First-principles data

Compound  Case  Functional  Remark  Result
baddeleyite-type HfO2  pair made of a lutetium atom occupying a hafnium lattice site and a tantalum atom occupying a hafnium lattice site (Lu_Hf–Ta_Hf), charge +1, spin 1/2, about C1 symmetry, nucleus: O with 1 Ta at 1.91 Å, 1 Hf at 2.19 Å and 1 Lu at 2.20 Å, 2.85 Å from the atom with the most spin  r2SCAN on HSE06 geometries  in a test radical the isotropic part was over 25% off the all-electron value  isotropic ¹⁷O hyperfine coupling a -7.59 MHz; axial ¹⁷O hyperfine coupling b (A∥ = a + 2b) -6.30 MHz
amorphous silicon oxycarbide with 9% C and no H (modelled as Si42C10O64)  reaction Si-C + HBr → Si-Br + H-C of one molecule with one Si-C bond, at one 1.85 Å bond picked as typical, with the attacked Si bonded to 3 O and 1 C, and the leaving C to 4 Si at angles of 106°, 114° and 122° to the bond  r2SCAN+rVV10  not checked against measurements; the glass is a bond-switching model  energy of the molecule beside the bond before it reacts (relative to the free gas and the empty glass) -0.44 eV
antipolar orthorhombic (Pbca) ZrO2 with Pr on 6.25% of the cation sites and compensating vacancies on 1.56% of the O sites  stress-free, one quasi-random Zr30Pr2O63 cell  PBEsol  not checked against measurements  shortest edge of the pseudocubic cell 5.049 Å; middle edge of the pseudocubic cell 5.111 Å; longest edge of the pseudocubic cell 5.271 Å
SiH3OC(CH3)(CHC(CH3)(O)) adsorbed on Ni/Si-terminated NiSi(010) (axes b < a < c)  -  optB88-vdW//rev-vdW-DF2  the same calculation in rev-vdW-DF2 missed its lab check; a lower, chelated state may have been missed  adsorption energy (negative if bound) -2.91 eV; formation energy (against CH4(g), H2O(g), SiH4(g) and H2(g)) 2.08 eV
HfO2/SiO2 on Si(110)  O atom (bonded to 2 Si at 1.68 to 1.75 Å and 1 Hf at 2.20 Å; 4.4 Å from the defect's centre; 1.9 Å into the amorphous SiO2 from the SiO2/HfO2 interface nearest the channel's upper face) at an O vacancy (charge +2; 0.6 Å into the amorphous SiO2 from the SiO2/HfO2 interface nearest the channel's upper face) in a stack  PBEsol ΔSCF on HSE06 geometries  atoms' shifts narrowly missed their lab check; one small model of the interface; includes a wider rearrangement of the stack; a final state kept from drawing electrons into an empty level  core-level O 1s binding-energy shift (relative to the same atom without the defect) 2.58 eV; initial-state part of the O 1s shift (relative to the same atom without the defect) 2.34 eV; final-state (screening) part of the O 1s shift (relative to the same atom without the defect) 0.24 eV
interstitial H near the interface of amorphous SiO2 on β-Ga2O3(010)  3.4 Å into the amorphous SiO2 from interface 1, bonded to 1 O at charge +1, bonded to 1 Si at charge -1  TASK  one site in one model; shallow levels aren't counted; its depth differs with its charge  stable charge with the Fermi level at the VBM of β-Ga2O3 1 e; stable charge with the Fermi level at the CBM of β-Ga2O3 -1 e
amorphous gallium zinc oxide with an atomic Ga:Zn ratio of 2:1  Zn atom (bonded to 4 O; 3.47 Å from the defect) at interstitial H (charge +1; as a hydroxyl; nearest metals Ga at 2.4 Å, Ga at 2.5 Å, Zn at 2.5 Å, Ga at 2.6 Å and Ga at 3.4 Å)  HSE06 on r2SCAN geometries  such values missed their lab check; a learned potential made the glass; includes a lasting rearrangement of the glass; the sign means little, as η is near 1  quadrupole coupling C_Q of ⁶⁷Zn -26.6 MHz
zincblende AlAs  arsenic vacancy (V_As), total magnetization (μB): 1 for q = +2, 0 for q = +1  DD-r2SCAN  one charge is never the lowest (negative U); such values missed their lab check  vertical emission energy if radiative (electron capture at charge +2) 1.36 eV; vertical photoionization energy (hole release from charge +2) 0.99 eV
amorphous indium gallium zinc oxide with an atomic ratio of In:Ga:Zn = 1:3:6  O atom (neighbours Ga at 1.92 Å (which has 4 O), Ga at 2.00 Å (4 O), Zn at 2.06 Å (4 O), Zn at 2.26 Å (4 O); 2.39 Å from the defect) at an O vacancy (charge +2; the missing O was bonded to 1 Ga and 3 Zn; nearest metals Ga at 2.0 Å, Zn at 2.1 Å, Zn at 2.7 Å, Zn at 2.8 Å and Ga at 3.4 Å)  LAK with a full core hole on r2SCAN geometries  such values missed their lab check; a learned potential made the glass  shift of the onset of the O K-edge absorption (relative to the same atom without the defect) 0.28 eV; shift of the centroid of the O K-edge absorption (relative to the same atom without the defect) -0.25 eV
beta-Si3N4  iridium in an interstitial position (Ir_i), charge 0, spin 1/2, about C1 symmetry, nucleus: N with 3 Si at 1.75 Å, 2.76 Å from the atom with the most spin  DD-PBE0 on HSE06 geometries  -  isotropic ¹⁴N hyperfine coupling a 7.04 MHz; axial ¹⁴N hyperfine coupling b (A∥ = a + 2b) 1.80 MHz; quadrupole coupling eQVzz/h of ¹⁴N -1.74 MHz; net spin on the atom (in its Voronoi cell) 0.039 electrons
amorphous indium gallium zinc oxide with an atomic ratio of In:Ga:Zn = 1:4:1  Zn atom (bonded to 5 O; 2.54 Å from the defect) at interstitial H (charge +1; as a hydroxyl; nearest metals Zn at 2.5 Å, Ga at 2.5 Å, Ga at 2.6 Å, Zn at 2.6 Å and Ga at 2.7 Å)  r²SCAN  such values missed their lab check; a learned potential made the glass; the sign means little, as η is near 1  quadrupole coupling C_Q of ⁶⁷Zn -20.0 MHz; field-gradient asymmetry η 0.95
Wulff shape of zinc blende (F-43m) ZnO  with water at a chemical potential of -1.0 eV from a free molecule's energy at 0 K, built from the faces (110)  r2SCAN+rVV10  not checked against measurements  area share of the (110) faces 100 %